Calculated properties

Al(N(CH3)2)2(Me-amd) adsorbed on Al-terminated NiAl(100), Me-amd: N,N'-dimethylacetamidinate | optB88-vdW//rev-vdW-DF2 (remark: the same calculation in rev-vdW-DF2 missed its lab check on binding energies) | ΔG_ads (harmonic approximation, 200 °C, 10 Pa): -2.29 eV | ΔG_ads (harmonic approximation, 300 °C, 10 Pa): -1.90 eV | ΔG_ads (harmonic approximation, 400 °C, 10 Pa): -1.51 eV
substitutional Ag on the Ta site in amorphous TaC, mean value over the sites sampled | RPBE on r2SCAN geometries (remark: not checked against measurements; a learned potential made the glass; some hops differ from the host atom's; only 1 site gave a value; sites were chosen for an easy hop of the host's atom) | ΔEa vs Ta self-diffusion, vacancy hop (barrier difference − binding): -0.38 eV
V2AlC [P6_3/mmc], MAX phase, uniaxial tension along [2-1-10], all other stress components relaxed | RPBE (remark: past the first instability in r2SCAN) | true stress at 20% elongation: 29.6 GPa | true stress at 22.5% elongation: 30.7 GPa | true stress at 24.1% elongation: 30.8 GPa | true stress at 25% elongation: 30.8 GPa | true stress at 26.2% elongation: 30.4 GPa | true stress at 27.5% elongation: 29.1 GPa
hexagonal BN, C_B-V_N associate, at the measured lattice, charge -1, spin 1/2, about C1 symmetry, nucleus: N with 3 B at 1.44 to 1.47 Å, 2.83 Å from the atom with the most spin | r2SCAN on HSE06 geometries (remark: this charge is never the stable one) | e²Qq/h (¹⁴N): -0.73 MHz | site spin magnetisation (Voronoi-cell integration): 0.030 electrons
hydrolysis of the B-O bond in B(OH)2-OSi(OH)3 (a borosilicate glass cluster model) by water in aqueous solution, +4 explicit H2O, pure H2O, associative, not the lowest path found | LC-ωPBE-D3(BJ)/SMD//B3LYP-D4 (remark: this method missed its lab check) | overall free-energy barrier ΔG‡ (25 °C, largest climb from the reactants or any earlier minimum): 55.4 kJ/mol
β-Ga2O3 [C2/m], N_O-H_i associate, O sublattice position coordinated by 3 Ga atoms, mean separation 1.87 Å, total spin magnetization 0 μB (charge state +2), 1 μB (charge state +1), metastable state of the +1 defect | DFT-HSE06 (remark: a lower electronic state was found; one charge is never the lowest (negative U); the pair isn't bound at some charges; from an extrapolated curve; such values missed their lab check) | E(q = +1, Req of q = +2) − E(q = +1, Req of q = +1): 4.04 eV | Huang–Rhys factor S for relaxation in charge state +1 from the geometry of charge state +2: 110
Ta2AlC [P6_3/mmc], scandium diffusion via vacancies, Sc substituting for Al together with an Al vacancy as the initial state, whose lowest-energy solute-vacancy complex places Sc on an Ta site | RPBE on r2SCAN geometries (remark: the same calculation in r2SCAN missed its lab check) | diffusion activation energy at constant vacancy concentration: 0.99 eV
decomposition CHCHC* → CHC* + CH* on θ-CuAl2(101) with Al/Cu termination | rev-vdW-DF2 | breaking C–C bond length in the transition state: 2.14 Å | ν_imag of the transition state (magnitude, slab frozen): 282 cm^-1 | net Bader charge on the adsorbate in the activated complex: -3.79 e | ZPE correction to the forward barrier: -0.10 eV
InGaZnO4 quenched into the amorphous state at 3 K ps⁻¹, O atom (bonded to 3 In and 1 Ga; 3.03 Å from the defect) at an O vacancy holding one H (charge -1; as H on metal; the missing O was bonded to 1 In, 1 Ga and 1 Zn; nearest metals Ga at 1.6 Å, In at 1.9 Å, Zn at 1.9 Å, Ga at 3.2 Å and In at 3.5 Å) | DFT-r2SCAN (remark: such values missed their lab check; a learned potential made the glass; metals trap two of the electrons, and in HSE06 such forms are almost never as stable as charge +1; includes a lasting rearrangement of the glass) | ¹⁷O quadrupole coupling C_Q (eQV_zz/h): 3.40 MHz | EFG asymmetry parameter η: 0.80
6-layer stack of WS2 in AbA BcB CaC AbA CaC AbA stacking, site order: bottom to top, uppercase = anion | r2SCAN+rVV10 (remark: not checked against measurements) | average electrostatic potential at the atoms of layer 5 relative to those of layer 4 (layers numbered from the bottom): 54.0 mV | upward e⁻ transfer (layer 4 → layer 5): -1.73 ×10¹² cm⁻² | average electrostatic potential at the atoms of layer 6 relative to those of layer 5 (layers numbered from the bottom): -60.4 mV | upward e⁻ transfer (layer 5 → layer 6): 1.73 ×10¹² cm⁻²
α-cristobalite SiO2(101) with 4.9 single silanols per nm², band of the antisymmetric deformation of CH3 bonded to C (4 modes per cell) at the reacting site after the step O-HfCl3* + iPrOH → O-HfCl2(OiPr)* + HCl (earlier: HfCl4 binds at O-H and loses Cl as HCl), 1.6 nm² cell | DFT-PBEsol (remark: not checked against measurements; another conformer than in r2SCAN+rVV10; the product may have lower forms) | integrated IR absorption intensity per cell, polarised along the surface normal: 8.6 km/mol
atomic Ni adsorbed on Ni-terminated δ-Ni2Si(100) (axes b < a < c) precovered with 15.3 Si per nm², 1.05 nm² cell | rev-vdW-DF2 (remark: this method missed its lab check on clean surfaces) | formation energy relative to the Ni bulk phase: -0.46 eV | coverage-induced change in adsorption energy from the clean surface (positive if weaker): -0.52 eV
F-covered monoclinic HfO2(-111), 18.3 F atoms/nm², reaction Hf(NMe3)2* + 4 F* → Hf vacancy + HfF4(NMe3)2(g) at a top Hf atom (originally bonded to 6 F; already out on the surface, 6.3 Å from its lattice site), rebuilt surface, 1.31 nm² simulation cell | r2SCAN+rVV10 (remark: not checked against measurements; includes a rearrangement of the surface; the surface has many rebuilt forms, and lower ones may exist; the surface is metastable, as it has a lower form) | energy to desorb the etch product: 3.67 eV
hexagonal La2O3 [P-3m1], F on O's site next to N on O's site, charge -2, on the O site with 6 La at 2.73 Å and the O site with 4 La at 2.37 to 2.45 Å, atom: N with 4 La at 2.26 to 2.44 Å, part of the defect | PBEsol ΔSCF on r2SCAN geometries (remark: such values missed their lab check) | N 1s XPS chemical shift vs. N on the O site (q = -1): -0.21 eV
amorphous In-Ga oxide (In:Ga = 1:5), In atom (neighbours O at 2.04, 2.09, 2.11, 2.13 and 2.24 Å; nearest metal Ga at 2.90 Å; 3.34 Å from the defect) at an O vacancy with one H 3.9 Å away (charge 0; as H on metal; the missing O was bonded to 1 In and 2 Ga; the metals nearest to the vacant site are Ga at 1.8 Å, In at 1.8 Å, Ga at 2.3 Å, In at 3.3 Å and Ga at 3.5 Å) | DFT-r2SCAN (remark: a learned potential made the glass; this form is never the stable one in HSE06) | s-orbital spin population in the atom's PAW sphere: -0.002 electrons | p spin population ρp inside the atom's PAW sphere: -0.002 electrons | l = 2 spin population in the atom's PAW augmentation sphere: 0.000 electrons
CH3N(CH3)CH2CH2NCH2* dissociation into CH3N(CH3)CH2CH2N* and CH2* on the Co/Si-terminated CoSi2(110) surface | rev-vdW-DF2 (remark: this method missed its lab check) | forward activation barrier from the adsorbed reactant: 0.78 eV | transition-state energy relative to the gas-phase reactant: -1.83 eV
gaseous IrCp(CO)(NCMe), name: (acetonitrile)(carbonyl)(cyclopentadienyl)iridium | G0W0@ωB97X-D3(BJ)//ωB97X-D3(BJ) (remark: not checked against measurements) | binding energy of the occupied level numbered 25 from the HOMO, degenerate sets counted once: 33.7 eV
decomposition of surface-bound CH3OH to surface-bound CH2OH and H on Rh(211) with 9.4 coadsorbed CO per nm², supercell area of 1.07 nm² | RPBE//rev-vdW-DF2 (remark: the barrier may be far too high, as the path may not begin at the reactant's lowest pose; any barrier to entering the layer is left out) | transition-state energy relative to the gas-phase reactant: 1.56 eV
wurtzite AlN with Mg on 6.25% of the cation sites and compensating vacancies on 2.08% of the N sites, zero stress, single Al45Mg3N47 SQS, homogeneous polarization switching via the nonpolar h-BN-like phase | r2SCAN+rVV10 (remark: not checked against measurements) | transition-state energy for polarization switching, relative to the initial polar state: 168.2 meV per formula unit | energy of the switched state referenced to the as-built state, dopants staying on the same sites: 2.6 meV per formula unit
amorphous In-Ga-Zn-O (In:Ga:Zn = 3:2:1), O atom (bonded to 1 Ga and 2 Zn; 3.09 Å from the defect) at an O vacancy (charge +2; the missing O was bonded to 3 In and 1 Zn; nearest metals In at 2.3 Å, In at 2.3 Å, Zn at 2.5 Å, In at 2.5 Å and Ga at 3.4 Å) | HSE06 on r2SCAN geometries (remark: such values missed their lab check; a learned potential made the glass; includes a lasting rearrangement of the glass) | ¹⁷O quadrupole coupling C_Q (eQV_zz/h): 5.80 MHz
crystalline AlAs (F-43m) containing 6.25 Zn_Al impurities per hundred Al sites (1.4×10²¹ cm⁻³), periodically repeated neutral dopants, lattice constants fixed at the undoped r2SCAN values, no SOC | LAK on r2SCAN geometries (remark: the same calculation in HSE06 missed its lab check) | optical mass m_opt of the pristine host in the rigid-band approximation (RBA) at equivalent hole doping: 0.593 m_e | unscreened free-carrier plasma energy from rigid emptying of the undoped host's valence bands to the same hole concentration: 1.78 eV
H loss from Si3H8* to give SiH3SiH2SiH2* and H* on the Si-terminated (110) facet of Mo3Si already carrying 7.4 Br adatoms per nm², supercell area of 1.35 nm² | harmonic transition-state theory on r2SCAN+rVV10//rev-vdW-DF2 (remark: the same calculation in rev-vdW-DF2 missed its lab check on clean surfaces' barriers; the layer rearranges into a higher form than its reference, and a lower one may exist; only an estimate, as no saddle converged) | log10 of the reverse rate constant in s⁻¹ at 300 °C, per site at unit coverages: 5.2 | log10 of the reactive sticking probability at 300 °C, assuming no blocking by the layer: -11.7
Au at the coincidence interface of Ru(0001) with Ti-terminated TiN(111), one solute atom per 1.01 nm², matched at 16:13 surface cells, rotated by 13.9°, TiN strained by 0.3% and 0.3% | RPBE (remark: the same calculation in r2SCAN missed its lab check; an idealized interface, with no sites tried inside the TiN; the conductor would break within itself first) | Rice-Wang change in work of separation per solute atom, solute on the TiN fracture surface (negative if embrittling): -1.57 eV
SiH4 adsorbed on Si-terminated PtSi(011) (axes b < a < c) precovered with 4.4 PF3 per nm², 1.58 nm² cell | r2SCAN+rVV10//rev-vdW-DF2 (remark: the same calculation in rev-vdW-DF2 missed its lab check on clean surfaces; the layer rearranges into a lower form than its reference; the search may have missed a lower arrangement of the layer) | adsorption energy E_ads (negative = bound): -0.27 eV | coverage-induced change in adsorption energy from the clean surface (positive if weaker): -0.03 eV